[rev-vdW-DF2 on r²SCAN+rVV10 geometries] amorphous hydrogenated silicon carbonitride (a-SiCN:H) containing 21 at.% hydrogen (Si₄₆N₃₂C₂₆H₂₈ model), reaction Si-N + NH3 → Si-NH2 + H-N of one molecule with one Si-N bond, one typical site, r(Si–N) = 1.81 Å, CN of attacked Si = 3 N + 1 C, CN of leaving N = 3 Si, θ(Si–N–Si) = 113°, 121° from the reacting bond (remark: the same calculation in r2SCAN+rVV10 missed its lab check on reaction energies; the glass is a bond-switching model; other bonds change too; this glass's gap and easiest reactions may be those of defects): energy of the product minus that of the free molecule plus the empty glass = 1.81 eV
[rev-vdW-DF2] substitutional C on the Te site in freestanding GaTe monolayer (remark: such values missed their lab check): (1-/2-) double acceptor level above the valence band = 2.13 eV, (1-/2-) double acceptor level below the conduction band = -0.68 eV, ε(-1/-2) vs. vacuum = -3.37 eV
[HSE06//r²SCAN+rVV10] hydroxylated anatase TiO₂(001) (4.7 terminal OH nm⁻²) after exchange of 3.1 OH nm⁻² for F, reaction OH(surface) + 1/2 F2(g) → F(surface) + 1/2 O2(g) + 1/2 H2(g), 1.28 nm² slab cell (remark: not checked against measurements; a rebuilt layer, which a real surface needn't reach): average reaction energy from zero to this coverage = -0.71 eV
[LAK on r²SCAN geometries] amorphous InGaZnO_x (In/Ga/Zn molar ratio 1/1/4), O atom (bonded to 1 In and 2 Zn at 1.84 to 2.05 Å), defect-free, melt-quenched sample 3 (remark: such values missed their lab check; a learned potential made the glass; the sign means little, as η is near 1): electric quadrupole coupling constant C_Q of the O-17 nucleus = -3.16 MHz
[LDA] cubic zinc-blende GaN with Hf substituted on 6.25% of the cation sites and 2.08% of the cation sites left vacant for charge compensation, cell and ions relaxed to zero stress, single Ga₄₄Hf₃N₄₈ SQS cell (remark: not checked against measurements): total energy difference with respect to the wurtzite phase = 20.2 meV per formula unit
[PBEsol] Al_Si at the CoSi₂(111) (Si-terminated)/TaN(0001) (WC-type, Ta-terminated) coincidence interface, interfacial solute density of one atom per 0.86 nm², 7:12 surface cells in coincidence at 10.9°, TaN side strained by -2.2% and -2.2% (remark: the same calculation in r2SCAN missed its lab check; an idealized interface, with no sites tried inside the TaN; the conductor would break within itself first): change in ideal work of separation per segregant atom, Rice-Wang thermodynamic model, segregant on the CoSi₂ fracture surface (negative if embrittling) = 0.32 eV
[r²SCAN+rVV10] polar orthorhombic (Pca21) ZrO₂ with Y on 6.25% of the cation sites and compensating vacancies on 1.56% of the O sites, biaxially strained (0%) (001) film, one Zr₃₀Y₂O₆₃ special quasi-random supercell, monodomain state, direction 1 the long axis and direction 3 the polar axis, with P measured from fluorite (remark: not checked against measurements): stiffness coefficient C44 = 82 GPa, stiffness coefficient C55 = 77 GPa, stiffness coefficient C66 = 111 GPa
[rev-vdW-DF2] COH* dissociation into OH* and C* on the Si/Ti-terminated Ti₅Si₃(0001) surface (remark: this method missed its lab check; the program warned about an electronic state): forward activation barrier from the adsorbed reactant = 0.47 eV